{"compound": "Na2HfI6", "system": "neutral Na vacancy in a sheet, simulation box of 36 atoms", "method": "optB88-vdW", "net spin moment of the cell [μB]": 0.994, "largest spin moment on one atom [μB]": 0.118}
{"compound": "NaAgF4", "space_group": "Fmmm", "system": "Na-site Ca, 1 in every 4 substituted", "method": "MS2", "net spin moment of the cell [μB]": 1, "largest spin moment on one atom [μB]": 0.145}
{"compound": "cubic MgZrF6", "system": "Zr-site Nb, 1 in every 4 substituted", "method": "DFT-PBEsol", "net spin moment of the cell [μB]": 1, "largest spin moment on one atom [μB]": 0.583}
{"compound": "Hf3S4Se2", "system": "Hf-site vanadium in a sheet, 1 in every 12 substituted", "method": "r²SCAN+D3(BJ)", "net spin moment of the cell [μB]": 1, "largest spin moment on one atom [μB]": 1.080}